Q: What does ωB97M-V//ωB97X-D3(BJ) give for the gas-phase oxidative addition MoCp2 + Si2H6 → Mo(SiH3)2Cp2 (remark: this method missed its lab check on activation energies)?
A: The activation enthalpy at 298 K (from separated reactants, triplet path) is 43.5 kJ/mol.

Q: What does rev-vdW-DF2 give for an ordered monolayer of the silanetriol C7H10O3Si (O-H* + R-Si(OH)3 → O-Si(OH)2R* + H2O, R = benzyl) on α-cristobalite SiO2(101) with 4.9 single silanols per nm² (2.45 molecules per nm², 1 per cell) (remark: this kind of calculation missed its lab check; the silanes aren't cross-linked)?
A: The monolayer thickness (from the uncoated surface's top atom to the molecules', not counting H) is 4.8 Å.

Q: What does HSE06 give for Heusler Cu2TiIn (r2SCAN structure)?
A: The product ρλ of resistivity and mean free path (constant mean free path) is 12.4 ×10⁻¹⁶ Ω m².

Q: What does LAK on r2SCAN geometries give for an O atom (bonded to 2 In and 2 Ga at 1.96 to 2.33 Å) in amorphous In-Ga-Zn-O (In:Ga:Zn = 1:3:2) (defect-free, quenched sample 1) (remark: such values missed their lab check; a learned potential made the glass)?
A: The quadrupole coupling C_Q of ¹⁷O is 2.49 MHz.

Q: What does r2SCAN+rVV10 give for HfO2 in the polar orthorhombic Pca2_1 structure with Al replacing 6.25% and Y replacing 6.25% of the cations, charge-balanced by vacancies on 3.12% of the O sites (stress-free, one quasi-random Hf28Al2Y2O62 cell) (remark: not checked against measurements; the polar phase is strongly distorted)?
A: The mean optical permittivity is 4.57.

Q: What does PBEsol give for Al-site Co (CoAl) in cubic ruthenium aluminide (RuAl) (Pm-3m) (remark: it's magnetic in only some functionals)?
A: The local magnetic moment of the Co defect atom along the cell's is 1.29 μB.

Task: estimate the rev-vdW-DF2 result for the reaction SiH2Cl2* → SiH2Cl* + Cl* on Co/Si-terminated CoSi(100) precovered with 8.5 Cl per nm² (1.17 nm² cell) (remark: the layer rearranges into a higher form than its reference, and a lower one may exist).
Answer: Si-Cl distance in the transition state (breaking bond) 3.37 Å, magnitude of the transition state's imaginary frequency (rigid slab) 32 cm-1, net Bader charge on the adsorbate in the transition state -0.25 e and zero-point correction to the forward barrier -0.01 eV

Q: What does r2SCAN+rVV10 give for a Si atom (in ClH2Si; bonded to 2 H and Cl, and to N of the surface) of reacted SiH2Cl2 (split into ClH2Si (on Ga and N) and Cl (on Ga)) on clean (10-10)-oriented GaN surface (coverage 1.01 per nm²) (remark: other products may be lower)?
A: The bond length Si-H is 1.47 Å, the bond length Si-Cl is 2.21 Å, the bond length Si-N (to the surface) is 1.74 Å and the height above the adsorbate-free surface's top heavy atom is 1.8 Å.